DFT results

CsTlBr₃ (Fm-3m, cubic), (210) slab; r2SCAN+rVV10; specific surface energy 0.22 J/m2
magnesium ditelluride (Pnnm, orthorhombic), (010) slab; r2SCAN+rVV10; specific surface energy 0.46 J/m2
Li5Ag4Sb3 (I-4m2), (116) surface; DFT-r2SCAN; specific surface energy 0.50 J/m2
NaAsTe2 (I41md), (100) surface; DFT-r2SCAN (remark: may be polar); specific surface energy 0.32 J/m2
NdLuSc₂O₆ (Pmc2₁, orthorhombic), (211) slab; DFT-r2SCAN; specific surface energy 1.37 J/m2
(NO)(B₂F₇) (P2₁, monoclinic), (100) slab; r2SCAN+rVV10; specific surface energy 0.16 J/m2
ruthenium monophosphide (P-1, triclinic), (-111) slab; DFT-r2SCAN; specific surface energy 1.48 J/m2
AlSi₇C₇N (R3m, rhombohedral), (11-20) slab; DFT-r2SCAN; specific surface energy 2.90 J/m2
Ge3AsP (C2/m), (100) surface; DFT-r2SCAN (remark: may be polar); specific surface energy 0.60 J/m2
SrTiPd2Sb2 (I-42d), (001) surface; DFT-r2SCAN; specific surface energy 0.69 J/m2
YTiNbO6 (P21/c), (111) surface; DFT-r2SCAN; specific surface energy 1.26 J/m2
Na₂ZnSn₄Ge (I-42d, tetragonal), (112) slab; DFT-r2SCAN (remark: may be polar); specific surface energy 0.57 J/m2
Li₂ZnAl₂(CN₂)₅ (C222, orthorhombic), (501) slab; DFT-r2SCAN; specific surface energy 0.90 J/m2
lithium niobite (LiNbO₂), (0001) slab; DFT-r2SCAN; specific surface energy 1.14 J/m2
InGa₂AlBi₂Sb₂ (Pmm2, orthorhombic), (001) slab; DFT-r2SCAN; specific surface energy 0.56 J/m2
YNiZnSi₂ (I-4m2, tetragonal), (110) slab, spin-paired calculation; DFT-r2SCAN; specific surface energy 1.65 J/m2
thallium metaphosphate (P-42₁c, tetragonal), (102) slab; DFT-r2SCAN (remark: perhaps lowered by a distortion); specific surface energy 0.25 J/m2
Zr₂O (Pnnm, orthorhombic), (011) slab; DFT-r2SCAN; specific surface energy 1.75 J/m2
TiTa₂O₄N₂ (P-1, triclinic), (103) slab; DFT-r2SCAN; specific surface energy 1.38 J/m2
BiScO4 (Cmmm), (100) surface; DFT-r2SCAN; specific surface energy 0.71 J/m2
CsK₈Br (I4/mmm, tetragonal), (001) slab, alternative termination; r2SCAN+rVV10; specific surface energy 0.15 J/m2
Sc₃SiSe₂ (Immm, orthorhombic), (150) slab; DFT-r2SCAN; specific surface energy 0.75 J/m2
Cr3Al2Ge4 (Fdd2), (310) surface; DFT-r2SCAN; specific surface energy 1.03 J/m2
Co₃Ni₄Si₁₃As (R3, rhombohedral), (0001) slab, spin-paired calculation; DFT-r2SCAN; specific surface energy 1.27 J/m2